| crystal | case | theory | remark | result |
|---|---|---|---|---|
| reaction CH3OH* → CH3* + OH* on Ru(0001) precovered with 1.3 (EtCp) per nm² | surface cell area 1.59 nm² | rev-vdW-DF2 | not checked against measurements | energy of reaction with all species adsorbed separately -0.86 eV |
| β-Si3N4(0001) with 6.0 OH and 6.0 NH per nm² | reaction Ru(cymene)(chd) → Ru(cymene)* + chd (Ru(cymene)(chd) = (1,3-cyclohexadiene)(p-cymene)ruthenium), 1.50 nm² cell | ωB97M-V//r2SCAN+rVV10 | not checked against measurements; the slab has a lower form | overall reaction energy, separated reactants to separated products 2.25 eV |
| (101) surface of α-cristobalite SiO₂ with 4.9 Q³ silanols per nm² | reaction O-SiHCl2* + H → O-SiHCl* + HCl (ligand's removal by a hydrogen atom; following O-H* + SiHCl3 → O-SiHCl2* + HCl; the grafted Si is bonded to one O of the surface), 1.63 nm² supercell | HSE06-D3(BJ)//r2SCAN+rVV10 | not checked against measurements | overall reaction energy ΔE (isolated reactants → isolated products) 0.36 eV; reaction energy from isolated reactants to adsorbed products (before desorption) -0.01 eV; volatile by-product desorption energy 0.37 eV |
| elementary step Mo(cyclo[CCHCHCHCH])(ads) → Mo(ads) + cyclo[CCHCHCHCH](ads) on the Mo(321) surface | - | RPBE//rev-vdW-DF2 | this method puts whole depositions too far uphill | energy of reaction with all species adsorbed separately -0.39 eV |
| H/Si(110) (1 H on each first-layer Si) | reaction PH3 → PH2* + H* (opening one of the surface's Si-Si bonds), 1.25 nm² supercell | optB88-vdW//r2SCAN+rVV10 | not checked against measurements | final-state energy with products adsorbed, relative to reactants at infinite separation 0.14 eV |
| bare cobalt(0001) | reaction Ru(tmm)(CO)3 → C7H5O3Ru* + H* (by C-H scission; Ru(tmm)(CO)3 = tricarbonyl(trimethylenemethane)ruthenium) at a full inhibitor layer of ethanol (bound by EtOH → C2H5O* + ½ H2; 5.4 per nm²), less one molecule per cell,, 1.47 nm² supercell | rev-vdW-DF2//r2SCAN+rVV10 | not checked against measurements; the inhibitors move aside, over an unknown barrier; the reference layer relaxed to a lower form | final-state energy with products adsorbed, relative to reactants at infinite separation 0.23 eV |
| reaction AlCpCl* → AlCl* + (Cp)* on Al-terminated Al3Ta(110) | - | rev-vdW-DF2 | this method puts whole depositions too far uphill | energy of reaction with all species adsorbed separately 0.52 eV |
| a-HfO₂ with an OH site density of 6.7 sites/nm² | reaction O-[C4H12NSi]* + HfCl4 → O-HfCl3* + [C4H12NSi]Cl at a full inhibitor layer of bis(dimethylamino)dimethylsilane (bound by SiMe2(NMe2)2 + H* → SiC4H12N* + C2H7N; 1.7 per nm²), less one molecule per cell,, 1.19 nm² supercell | optB88-vdW//r2SCAN+rVV10 | not checked against measurements; one patch of a glass that a learned potential made; other bonds change too | final-state energy with products adsorbed, relative to reactants at infinite separation -0.70 eV; overall reaction energy, separated reactants to separated products 0.00 eV |